| formula | symmetry | case | method | remark | result | experiment |
|---|---|---|---|---|---|---|
| orthorhombic AgBiO2 | Pmc21 | - | GGA-PBE | - | calculated Eg (direct) 0.988 eV | - |
| Sc2AlRu3 | P-3m1 | - | LAK | doubtful: it includes the strain energy of another functional's geometry | formation enthalpy -0.6 eV per atom | - |
| hexagonal Ti6AlSiC4 | P-6m2 | neutral H in an interstitial position, 48 atoms/cell | GGA-PBEsol | - | density of states N(E) averaged over approximately EF ± 0.4 eV 0.307 states/eV per atom | - |
| rhombohedral ordered GaSe0.5S0.5 | R3m | - | PBE+D3(BJ) | - | a-axis length 3.695 Å; c 23.46 Å; ρ_calc 4.499 g/cm^3; mean distance to the closest neighbouring atom 2.419 Å; mean interlayer spacing ⟨d⟩ 7.820 Å | - |
| L12 Ag3Au | - | - | GGA-PBE | - | volume 18 Å3/atom | - |
| α-cristobalite SiO2 | P41212 | neutral He interstitial, 24-atom cell, Si-rich | MACE-MPA-0+D3(BJ) (machine-learned potential) | - | formation energy E_f 0.2 eV | - |
| monoclinic AgAlCl4 | C2/m | atomically thin sheet, N = 2 layers | HSE06@PBE | - | valence band maximum below the vacuum level 7.7 eV | - |
| MgO | - | - | GGA-PBE | - | a-axis length 4.250 Å; ρ_calc 3.487 g/cm^3; mean distance to the closest neighbouring atom 2.125 Å; minimum interatomic distance 2.125 Å | a = 4.213 Å (bulk), density 3.6 g/cm³ (periclase, cubic) |
| Si6Sn5Ge | P31m | - | GGA-PBE | doubtful: it includes the strain energy of another functional's geometry | formation energy referenced to the P-6m2 phases of SiGe and SiSn 8.666 meV/atom | - |
| orthorhombic LiGaSSe | Pmn21 | (100)-oriented surface, 9.7 Å thick film | HSE06@PBE | - | calculated electronic band gap 2.9 eV | - |
| marcasite-type RuSb2 | Pnnm | (010)-oriented surface, 13.3 Å thick film | GGA-PBEsol | - | workfunction 4.7 eV | - |
| TiNbO4 | Cmmm | (100) surface, 6.6 Å film | GGA-PBE | - | density of states N(E) averaged over approximately EF ± 0.2 eV 0.443 states/eV per atom | - |